1. C<sub>5</sub>H<sub>16</sub>Cl<sub>2</sub>MgO<sub>9</sub>P<sub>2</sub> (0 0 1) (P-1), outermost layer H, subsurface half a layer of H and H: r2SCAN+rVV10 direction-averaged surface stress (tensile positive) 0.0 N/m
2. ZrGa2-type Al<sub>2</sub>Ti (1 3 1), outermost layer Al2Ti, subsurface Al2Ti: r2SCAN meta-GGA direction-averaged surface stress (tensile positive) 2.1 N/m